Computed values

r²SCAN predicts that Ga2Cu15Ca2 (R-3m) has an unscreened Drude plasma energy of 5.04 eV, a ħω of the lowest plasmon of 11.71 eV, a Q_LSP (−ε′/ε″) at 633 nm of 1.1, a solar absorptance α_s (opaque) of 23 %, a daylight transmittance of a 10 nm film of 31 % and a width of the photon-energy range with hyperbolic dispersion of 0.00 eV.

r2SCAN+rVV10 gives PtLa6Se2S3 (C2/m) a bulk resistivity times mean free path along the axis where the product is largest of 68.4 ×10⁻¹⁶ Ω m².